Simulation summary

Calculations on a Ga atom (bonded to 4 O at 1.81 to 1.92 Å) in amorphous oxide with a metal composition of In:Ga:Zn = 2:3:1 (quenched structure 7, no defects) with HSE06 on r²SCAN geometries (remark: such values missed their lab check; a learned potential made the glass) yield a quadrupole coupling C_Q of ⁷¹Ga of 16.4 MHz.
Calculations on a Ga atom (bonded to 5 O; 3.06 Å from the defect) at an O vacancy holding one H (charge -1; as H on metal; the missing O was bonded to 3 Ga; nearest metals Ga at 1.9 Å, Ga at 1.9 Å, Ga at 2.0 Å, Ga at 2.6 Å and Ga at 3.2 Å) in amorphous Ga2O3 with LAK on r²SCAN geometries (remark: such values missed their lab check; a learned potential made the glass; metals trap two of the electrons) yield a quadrupole coupling C_Q of ⁷¹Ga of -15.6 MHz.
With r²SCAN, we obtain for a Ga atom (with a share of the trapped electrons; neighbours O at 1.91, 1.92 and 1.98 Å; nearest metal Ga at 2.60 Å; 1.38 Å from the defect) at an O vacancy (charge 0; the missing O was bonded to 3 Ga; nearest metals Ga at 1.4 Å, Ga at 1.6 Å, Ga at 2.0 Å, Ga at 2.8 Å and Zn at 3.1 Å) in amorphous gallium-zinc oxide (5:1 Ga:Zn) (remark: such values missed their lab check; a learned potential made the glass) a quadrupole coupling C_Q of ⁷¹Ga of -16.1 MHz and a field-gradient asymmetry η of 0.63.
Calculations on a Ga atom (bonded to 4 O at 1.84 to 1.87 Å) in amorphous gallium-zinc oxide (2:1 Ga:Zn) (quenched structure 8, no defects) with HSE06 on r²SCAN geometries (remark: such values missed their lab check; a learned potential made the glass) yield a quadrupole coupling C_Q of ⁷¹Ga of 14.4 MHz.
Calculations on a Ga atom (with a share of the trapped electrons; neighbours O at 1.87, 1.88 and 1.92 Å; nearest metal Ga at 2.39 Å; 1.69 Å from the defect) at an O vacancy (charge 0; the missing O was bonded to 2 Ga and 1 Zn; nearest metals Ga at 1.7 Å, Ga at 1.7 Å, Zn at 2.8 Å, Ga at 3.2 Å and Ga at 3.3 Å) in amorphous oxide with a metal composition of In:Ga:Zn = 1:3:2 with HSE06 on r²SCAN geometries (remark: such values missed their lab check; a learned potential made the glass) yield a quadrupole coupling C_Q of ⁷¹Ga of -23.2 MHz and a field-gradient asymmetry η of 0.06.
With HSE06 on r²SCAN geometries, we obtain for a Ga atom (bonded to 4 O at 1.79 to 1.88 Å) in amorphous indium-gallium oxide (1:5 In:Ga) (quenched structure 3, no defects) (remark: such values missed their lab check; a learned potential made the glass) a quadrupole coupling C_Q of ⁷¹Ga of -13.6 MHz.
With r²SCAN, we obtain for a Ga atom (bonded to 4 O at 1.78 to 1.88 Å) in amorphous oxide with a metal composition of In:Ga:Zn = 3:1:1 (quenched structure 6, no defects) (remark: such values missed their lab check; a learned potential made the glass) a quadrupole coupling C_Q of ⁷¹Ga of 12.8 MHz and a field-gradient asymmetry η of 0.81.
Calculations on a Ga atom (bonded to 5 O at 1.87 to 2.18 Å) in amorphous In-Ga-Zn oxide (In:Ga:Zn = 1:2:1) (defect-free, quenched sample 5) with HSE06 on r²SCAN geometries (remark: such values missed their lab check; a learned potential made the glass) yield a quadrupole coupling C_Q of ⁷¹Ga of 9.3 MHz.
Calculations on a Ga atom (neighbours O at 1.83, 1.89, 1.90 and 1.91 Å; H at 1.74 Å; nearest metal In at 2.90 Å; 1.74 Å from the defect) at interstitial H (charge -1; as H on metal; nearest metals Ga at 1.7 Å, In at 1.9 Å, In at 2.4 Å, Ga at 2.9 Å and Ga at 3.4 Å) in amorphous In-Ga oxide (In:Ga = 1:2) with HSE06 on r²SCAN geometries (remark: such values missed their lab check; a learned potential made the glass; usually not the lowest form at this charge) yield a quadrupole coupling C_Q of ⁷¹Ga of 19.0 MHz and a field-gradient asymmetry η of 0.18.
With HSE06 on r²SCAN geometries, we obtain for a Ga atom (bonded to 4 O; 2.77 Å from the defect) at an O vacancy holding two H (charge +2; as one H on metal and a hydroxyl; the missing O was bonded to 1 In, 1 Ga and 1 Zn; nearest metals Ga at 2.1 Å, Zn at 2.2 Å, In at 2.7 Å, Ga at 2.8 Å and Zn at 3.1 Å) in amorphous oxide with a metal composition of In:Ga:Zn = 1:4:1 (remark: such values missed their lab check; a learned potential made the glass) a quadrupole coupling C_Q of ⁷¹Ga of 14.0 MHz.
Calculations on a Ga atom (bonded to 4 O; 3.58 Å from the defect) at an O vacancy (charge 0; the missing O was bonded to 1 Ga and 3 Zn; nearest metals Ga at 1.6 Å, Zn at 1.7 Å, Zn at 1.9 Å, Zn at 2.4 Å and Zn at 3.4 Å) in amorphous oxide with a metal composition of In:Ga:Zn = 2:1:3 with HSE06 on r²SCAN geometries (remark: such values missed their lab check; a learned potential made the glass) yield a quadrupole coupling C_Q of ⁷¹Ga of 5.4 MHz.
Calculations on a Ga atom (bonded to 4 O; 3.17 Å from the defect) at interstitial H (charge +1; as a hydroxyl; nearest metals In at 2.5 Å, Zn at 2.5 Å, Zn at 2.8 Å, In at 2.9 Å and In at 3.0 Å) in amorphous oxide with a metal composition of In:Ga:Zn = 3:2:1 with HSE06 on r²SCAN geometries (remark: such values missed their lab check; a learned potential made the glass) yield a quadrupole coupling C_Q of ⁷¹Ga of 16.7 MHz.
Calculations on a Ga atom (bonded to 5 O at 1.88 to 2.01 Å) in amorphous gallium-zinc oxide (1:2 Ga:Zn) (quenched structure 3, no defects) with HSE06 on r²SCAN geometries (remark: such values missed their lab check; a learned potential made the glass) yield a quadrupole coupling C_Q of ⁷¹Ga of 5.6 MHz.
Calculations on a Ga atom (bonded to 4 O; 3.55 Å from the defect) at an O vacancy with one H 4.4 Å away (charge -1; as H on metal; the missing O was bonded to 3 In; the metals nearest to the vacant site are In at 1.5 Å, In at 2.2 Å, Ga at 2.5 Å, In at 2.7 Å and In at 3.5 Å) in amorphous In-Ga-Zn oxide (In:Ga:Zn = 3:1:2) with LAK on r²SCAN geometries (remark: such values missed their lab check; a learned potential made the glass; it may ionize in a larger cell; metals trap two of the electrons, and in HSE06 such forms are almost never as stable as charge +1; includes a lasting rearrangement of the glass) yield a quadrupole coupling C_Q of ⁷¹Ga of -10.8 MHz.
Calculations on a Ga atom (bonded to 4 O at 1.82 to 1.88 Å) in amorphous oxide with a metal composition of In:Ga:Zn = 5:1:6 (quenched structure 6, no defects) with HSE06 on r²SCAN geometries (remark: such values missed their lab check; a learned potential made the glass) yield a quadrupole coupling C_Q of ⁷¹Ga of -9.7 MHz.
Calculations on a Ga atom (bonded to 4 O; 3.38 Å from the defect) at an O vacancy holding two H (charge 0; as two H on metals; the missing O was bonded to 1 Ga and 3 Zn; nearest metals Ga at 1.6 Å, Zn at 2.1 Å, Zn at 2.2 Å, Zn at 2.7 Å and Zn at 3.4 Å) in amorphous oxide with a metal composition of In:Ga:Zn = 1:3:6 with LAK on r²SCAN geometries (remark: such values missed their lab check; a learned potential made the glass) yield a quadrupole coupling C_Q of ⁷¹Ga of -9.8 MHz.